Computed values

crystal & symmetry & case & method & remark & specific surface energy [J/m2] \\
\hline
Al2 Be2 Ge1 Ni1 O8 & P2₁/c, monoclinic & (121)-oriented surface & r2SCAN+U & - & 1.85 \\
CuAlO₂ (copper aluminum dioxide) & P4₁2₁2, tetragonal & (110)-oriented surface & r²SCAN & - & 1.00 \\
Br18 Cs6 Na1 Pb5 & P1̄, triclinic & (2̄12)-oriented surface & r2SCAN+rVV10 & - & 0.26 \\
As7 C1 Ge1 In7 S32 & P1, triclinic & (100)-oriented surface & r2SCAN+rVV10 & - & 0.41 \\
TaPt2S4 & C2/m & (11-1) surface & r2SCAN+rVV10 & perhaps lowered by a distortion & 0.24 \\
Ga1 O6 Sb1 Sn1 & P4₂nm, tetragonal & (100)-oriented surface & r²SCAN & - & 1.42 \\
Ba2 O5 Sc2 & Ima2, orthorhombic & (110)-oriented surface & r²SCAN & - & 1.03 \\
NbO₂ (niobium(IV) oxide) & P2₁/c, monoclinic & (100)-oriented surface & r²SCAN & - & 1.22 \\